DFT results

| formula | symmetry | method | result |
|---|---|---|---|
| Rh₄IrZn₅ | P4/mmm, tetragonal | DFT-r2SCAN | 4d-projected electron count per Rh site in the occupied bands 8.7; band center ε_4d − E_F of occupied Rh states -1.91 eV; 5d-projected electron count per Ir site in the occupied bands 8.4; band center ε_5d − E_F of occupied Ir states -2.24 eV; 3d-projected electron count per Zn site in the occupied bands 10; band center ε_3d − E_F of occupied Zn states -6.70 eV |
| Sr3Bi2 | R-3c | r2SCAN+rVV10 | 6s-projected electron count per Bi site in the occupied bands 1.8; centre of gravity of the occupied Bi 6s states with respect to the top of the valence band -9.39 eV; 6p-projected electron count per Bi site in the occupied bands 5.0; centre of gravity of the occupied Bi 6p states with respect to the top of the valence band -0.77 eV |
| La₂PtGa₃ | Fmmm, orthorhombic | DFT-r2SCAN | 4s-projected electron count per Ga site in the occupied bands 1.1; band center ε_4s − E_F of occupied Ga states -6.48 eV; 4p-projected electron count per Ga site in the occupied bands 2.2; band center ε_4p − E_F of occupied Ga states -2.24 eV |
| Cs₂KAl₃F₁₂ | R3̄m, rhombohedral | DFT-r2SCAN | 5p-projected electron count per Cs site in the occupied bands 5.9; centre of gravity of the occupied Cs 5p states with respect to the top of the valence band -4.21 eV; 3p-projected electron count per K site in the occupied bands 6.0; centre of gravity of the occupied K 3p states with respect to the top of the valence band -8.85 eV; 3p-projected electron count per Al site in the occupied bands 0.5; centre of gravity of the occupied Al 3p states with respect to the top of the valence band -3.51 eV |
| YRhZn | Cmcm, orthorhombic | DFT-r2SCAN | 4d-projected electron count per Y site in the occupied bands 2.1; band center ε_4d − E_F of occupied Y states -2.26 eV; 4d-projected electron count per Rh site in the occupied bands 8.6; band center ε_4d − E_F of occupied Rh states -2.38 eV; 3d-projected electron count per Zn site in the occupied bands 10; band center ε_3d − E_F of occupied Zn states -7.32 eV |
| Ag₂In₆Sn | C2/m, monoclinic | DFT-r2SCAN | 4d-projected electron count per Ag site in the occupied bands 9.7; band center ε_4d − E_F of occupied Ag states -5.45 eV; 5s-projected electron count per In site in the occupied bands 1.3; band center ε_5s − E_F of occupied In states -5.05 eV; 5p-projected electron count per In site in the occupied bands 1.9; band center ε_5p − E_F of occupied In states -3.47 eV |
| MoSb₂ | C2/m, monoclinic | DFT-r2SCAN | 4d-projected electron count per Mo site in the occupied bands 5.6; band center ε_4d − E_F of occupied Mo states -2.58 eV; 5s-projected electron count per Sb site in the occupied bands 1.6; band center ε_5s − E_F of occupied Sb states -10.05 eV; 5p-projected electron count per Sb site in the occupied bands 3.2; band center ε_5p − E_F of occupied Sb states -3.96 eV |
| URuGa5 | P4/mmm | DFT-r2SCAN | 6d-projected electron count per U site in the occupied bands 3.2; band center ε_6d − E_F of occupied U states -3.11 eV; 5f-projected electron count per U site in the occupied bands 2.9; band center ε_5f − E_F of occupied U states -0.58 eV; 4d-projected electron count per Ru site in the occupied bands 7.5; band center ε_4d − E_F of occupied Ru states -2.30 eV |
| LaNi₅H₇ | P6₃mc, hexagonal | DFT-r2SCAN | 1s-projected electron count per H site in the occupied bands 1.2; band center ε_1s − E_F of occupied H states -6.76 eV |
| Ca2Pd4Ga3Si | P-4m2 | DFT-r2SCAN | 4d-projected electron count per Pd site in the occupied bands 9.3; band center ε_4d − E_F of occupied Pd states -3.69 eV; 4s-projected electron count per Ga site in the occupied bands 1.3; band center ε_4s − E_F of occupied Ga states -6.62 eV; 4p-projected electron count per Ga site in the occupied bands 2.3; band center ε_4p − E_F of occupied Ga states -2.95 eV |
| Sr₃La₃Si₄ | Amm2, orthorhombic | DFT-r2SCAN | 5d-projected electron count per La site in the occupied bands 2.3; band center ε_5d − E_F of occupied La states -1.40 eV; 4f-projected electron count per La site in the occupied bands 0.1; band center ε_4f − E_F of occupied La states -1.02 eV; 3p-projected electron count per Si site in the occupied bands 3.3; band center ε_3p − E_F of occupied Si states -1.71 eV |
| La₃Ag₃Ga₈ | Immm, orthorhombic | DFT-r2SCAN | 5d-projected electron count per La site in the occupied bands 2.2; band center ε_5d − E_F of occupied La states -2.68 eV; 4f-projected electron count per La site in the occupied bands 0.2; band center ε_4f − E_F of occupied La states -1.82 eV; 4d-projected electron count per Ag site in the occupied bands 9.7; band center ε_4d − E_F of occupied Ag states -5.16 eV |
| Cu3Au-type LiAu₃ | - | DFT-r2SCAN | 5d-projected electron count per Au site in the occupied bands 9.8; band center ε_5d − E_F of occupied Au states -4.61 eV |
| ZrPd₄Sn | Cmmm, orthorhombic | DFT-r2SCAN | 4d-projected electron count per Zr site in the occupied bands 2.8; band center ε_4d − E_F of occupied Zr states -2.80 eV; 4d-projected electron count per Pd site in the occupied bands 9.3; band center ε_4d − E_F of occupied Pd states -3.06 eV; 5s-projected electron count per Sn site in the occupied bands 1.3; band center ε_5s − E_F of occupied Sn states -8.26 eV |
| C₁₂H₂₀N₁₄Ni | P1̄, triclinic | r2SCAN+rVV10 | 1s-projected electron count per H site in the occupied bands 0.6; centre of gravity of the occupied H 1s states with respect to the top of the valence band -6.68 eV |
| NpOAt | P4/nmm, tetragonal | r2SCAN+rVV10 | 6p-projected electron count per At site in the occupied bands 5.2; centre of gravity of the occupied At 6p states with respect to the top of the valence band -3.19 eV |